DFT results

A Zn atom (bonded to 4 O; 2.57 Å from the defect) at interstitial H (charge -1; as a hydroxyl; nearest metals Zn at 2.5 Å, Zn at 2.6 Å, Ga at 2.7 Å, Zn at 2.7 Å and Ga at 2.7 Å) in gallium zinc oxide (amorphous, 1 Ga per 2 Zn) was studied in LAK on r²SCAN geometries (remark: such values missed their lab check; a learned potential made the glass; metals trap two of the electrons, and in HSE06 such forms are almost never as stable as charge +1; includes a lasting rearrangement of the glass), where its zinc-67 quadrupolar coupling C_Q equals -10.4 MHz.